crystal  space group  system  functional  remark  formation energy [eV]
TaNb2Mo3  Pmma  neutral Ta-on-Mo antisite (site 2 of 3), 24-atom cell, from the pure elements  optB88-vdW  doubtful: it includes the strain energy of another functional's geometry  0.07
Mg3Rh3Bi  R-3m  neutral Bi vacancy, 28-atom cell, from the pure elements  DFT (PBEsol)  -  2.64
B5 Ga2 P6 Sb1  R3m  neutral Ga_{B} defect (site 1 of 5), pure-element reservoirs, 42-atom supercell  DFT (r2SCAN)  -  -0.30
InGa3P3As  Amm2  neutral As vacancy, 32-atom cell, from the pure elements  MACE-MPA-0 (machine-learned potential)  -  2.90